Calculated properties

crystal, symmetry, system, theory, remark, result
InGaN (25% In)/InAlN (12.5% In) (substrate: GaN(10−10)), -, -, HSE06 + SOC, -, conduction-band edge of In0.125Al0.875N above that of In0.25Ga0.75N 1.11 eV; theoretical E_g(In0.25Ga0.75N) 2.43 eV; theoretical E_g(In0.125Al0.875N) 4.14 eV
Ir3ZnGa2, "P4/mmm, tetragonal", -, PBEsol, -, average volume per atom 13.6 Å³/atom
gamma-nitrogen (N), -, -, r²SCAN+rVV10, -, magnetic moment 0.00 Bohr magnetons per atom
Fm-3m KCl(100) on I-42d ZnSnSb2(100), -, -, r²SCAN+rVV10 with HSE06 band edges, -, valence-band edge of KCl above that of ZnSnSb2 -2.85 eV; conduction-band edge of KCl above that of ZnSnSb2 3.38 eV
PrIr4Ga, P6/mmm, "partner: Cu(111), face: (0 0 1)", "a learned potential, on a structure that it relaxed and DFT didn't", -, "interfacial work of adhesion to (111)-oriented copper, with both relaxation and energies from an ML potential rather than DFT 3.92 J m⁻²"
fcc Cu(100)/cubic NaBr(100) junction, -, -, r²SCAN+rVV10, -, shortest nearest-neighbor distance across the interface 2.88 Å; interfacial dipole energy 1.26 eV
cubic GaN(100)/TiO2(100) [P4_2/mnm] junction, -, -, r²SCAN+rVV10, -, work of separation 3.26 J m⁻²; shortest nearest-neighbor distance across the interface 1.80 Å; interfacial dipole energy 1.08 eV
cubic Ar(111)/orthorhombic Y3TaO7(110) junction, -, -, r²SCAN+rVV10, -, work of separation 0.188 J m⁻²; shortest nearest-neighbor distance across the interface 3.14 Å; interfacial dipole energy -0.626 eV
orthorhombic GeSe(100)/tetragonal K2HgO2(001), -, -, r²SCAN+rVV10 with HSE06 band edges, -, valence-band edge of GeSe above that of K2HgO2 -0.190 eV; conduction-band edge of GeSe above that of K2HgO2 -2.15 eV
P42/mnm SnO2(100) on P-4m2 AlInP2(112) [zincblende (110)], -, -, r²SCAN+rVV10 with HSE06 band edges, -, valence-band edge of SnO2 above that of AlInP2 -2.84 eV; conduction-band edge of SnO2 above that of AlInP2 -2.18 eV
face-centered cubic Al(111)/tetragonal BaSe3(100) junction, -, -, r²SCAN+rVV10, this method failed a lab check: work of separation, work of separation 1.45 J m⁻²
Ir4Be3Si, I4/mmm, "(001) surface, another cut", r2SCAN, -, γ_surf 2.74 J m⁻²
Pm-3m KTaO3(110) on I4/mmm Bi2O2Se(103), -, -, r²SCAN+rVV10 with HSE06 band edges, -, valence-band edge of KTaO3 above that of Bi2O2Se -1.97 eV; conduction-band edge of KTaO3 above that of Bi2O2Se 0.506 eV
Fm-3m BaO(100) on P21/c Ca3WO6(10-1), -, -, r²SCAN+rVV10 with HSE06 band edges, -, valence-band edge of BaO above that of Ca3WO6 1.27 eV; conduction-band edge of BaO above that of Ca3WO6 -0.127 eV
hexagonal MoSe2(0001)/mullite-type Bi2Al4O9(100), -, -, r²SCAN+rVV10 with HSE06 band edges, -, valence-band edge of MoSe2 above that of Bi2Al4O9 0.385 eV; conduction-band edge of MoSe2 above that of Bi2Al4O9 -2.07 eV
rutile-type IrO2(110)/trigonal MgI2(0001) junction, -, -, r²SCAN+rVV10, this method failed a lab check: work of separation, work of separation 0.341 J m⁻²